At the HSE level, CdZnSnCaO4 (space group Pm, monoclinic) shows a theoretical density of 5.048 g/cm3, an average nearest-neighbor distance ⟨dNN⟩ of 2.068 Å, an a-axis length of 5.099 Å, a b-axis length of 3.554 Å, a c lattice constant of 7.453 Å and a cell angle beta (conventional cell) of 102.6 deg.

At the HSE06+D3 level, Sb6Se6TeS2 (space group Cm, monoclinic) shows a theoretical density of 5.625 g/cm3, an average nearest-neighbor distance ⟨dNN⟩ of 2.690 Å, an a-axis length of 6.948 Å, a b-axis length of 12.04 Å, a c lattice constant of 10.12 Å and a cell angle beta (conventional cell) of 103.1 deg.

At the r²SCAN level, ordered Zn0.75Hg0.25S0.25Se0.25Te0.5 (space group Fmm2, orthorhombic) shows a theoretical density of 6.032 g/cm3, an average nearest-neighbor distance ⟨dNN⟩ of 2.509 Å, an a-axis length of 8.416 Å, a b-axis length of 8.460 Å, a c lattice constant of 23.60 Å and a mean bond length at the Zn site for 4-fold coordination of 2.534 Å.

According to r²SCAN, Co4Ir2VTa3 (space group Amm2, orthorhombic) has a theoretical density of 15.00 g/cm3, an average nearest-neighbor distance ⟨dNN⟩ of 2.424 Å, an a-axis length of 2.965 Å, a b-axis length of 9.614 Å, a c lattice constant of 9.429 Å and a mean bond length at the Ta site for 6-fold coordination of 2.527 Å.

At the HSE level, Ba4Te3Se (space group Im-3m) shows a theoretical density of 5.803 g/cm3, an average nearest-neighbor distance ⟨dNN⟩ of 3.608 Å, an a-axis length of 8.333 Å, a mean bond length at the Te site for 8-fold coordination of 3.608 Å and a mean bond length at the Se site for 8-fold coordination of 3.608 Å.

At the r²SCAN level, Sc2AsPO8 (space group Amm2) shows a theoretical density of 3.645 g/cm3, an average nearest-neighbor distance ⟨dNN⟩ of 1.682 Å, an a-axis length of 6.702 Å, a b-axis length of 5.430 Å, a c lattice constant of 8.107 Å and a mean bond length at the P site for 4-fold coordination of 1.542 Å.

According to r²SCAN, ordered In0.5Al0.5SbAs2 (space group I-4, tetragonal) has a theoretical density of 4.787 g/cm3, an average nearest-neighbor distance ⟨dNN⟩ of 2.577 Å, an a-axis length of 6.246 Å, a c lattice constant of 12.18 Å and a mean bond length at the Sb site for 4-fold coordination of 2.819 Å.

At the r²SCAN level, ScAl3Ir2CoNi (space group Cm) shows a theoretical density of 9.692 g/cm3, an average nearest-neighbor distance ⟨dNN⟩ of 2.537 Å, a mean bond length at the Sc site for 8-fold coordination of 2.635 Å and a mean bond length at the Al site for 8-fold coordination of 2.587 Å.

According to r²SCAN, ordered Cs2S0.5Te0.25Se0.25 (space group C2/m, monoclinic) has a theoretical density of 3.684 g/cm3, an average nearest-neighbor distance ⟨dNN⟩ of 3.578 Å, an a-axis length of 19.81 Å, a b-axis length of 5.957 Å, a c lattice constant of 10.34 Å and a cell angle beta (conventional cell) of 99.84 deg.

At the r²SCAN level, Cr5MgTe3Se5 (space group Cm, monoclinic) shows a theoretical density of 5.599 g/cm3, an average nearest-neighbor distance ⟨dNN⟩ of 2.587 Å, an a-axis length of 12.42 Å, a b-axis length of 8.354 Å, a c lattice constant of 7.761 Å and a cell angle beta (conventional cell) of 128.6 deg.

At the r²SCAN level, LiTaNb2O8 (space group P-1) shows a theoretical density of 6.059 g/cm3, an average nearest-neighbor distance ⟨dNN⟩ of 1.900 Å, an a-axis length of 5.030 Å, a b-axis length of 7.509 Å, a c lattice constant of 14.85 Å and a mean bond length at the Nb site for 5-fold coordination of 1.960 Å.

According to r²SCAN, Y2Pt10Al3Ga (space group Amm2) has a theoretical density of 14.93 g/cm3, an average nearest-neighbor distance ⟨dNN⟩ of 2.658 Å, an a-axis length of 5.799 Å, a b-axis length of 5.796 Å, a c lattice constant of 15.09 Å and a mean bond length at the Al site for 12-fold coordination of 2.700 Å.

According to r²SCAN, Co2YB2C (space group I4/mmm, tetragonal) has a theoretical density of 6.279 g/cm3, an average nearest-neighbor distance ⟨dNN⟩ of 1.853 Å and a mean bond length at the Co site for 4-fold coordination of 2.057 Å.

At the r²SCAN level, Ga4InBAs6 (space group Pm, monoclinic) shows a theoretical density of 5.363 g/cm3, an average nearest-neighbor distance ⟨dNN⟩ of 2.343 Å, an a-axis length of 6.876 Å, a b-axis length of 3.958 Å, a c lattice constant of 9.716 Å and a cell angle beta (conventional cell) of 90.13 deg.

At the r²SCAN level, ZnAg5CuO8 (space group Immm, orthorhombic) shows a theoretical density of 5.904 g/cm3, an average nearest-neighbor distance ⟨dNN⟩ of 2.002 Å, an a-axis length of 6.598 Å, a b-axis length of 6.993 Å, a c lattice constant of 9.707 Å and a mean bond length at the Cu site for 4-fold coordination of 1.863 Å.

According to r²SCAN, Zn3Pt2Pd2Mn (space group Pmmm, orthorhombic) has a theoretical density of 12.43 g/cm3, an average nearest-neighbor distance ⟨dNN⟩ of 2.658 Å, an a-axis length of 3.447 Å, a b-axis length of 4.071 Å, a c lattice constant of 8.133 Å and a mean bond length at the Pd site for 12-fold coordination of 2.737 Å.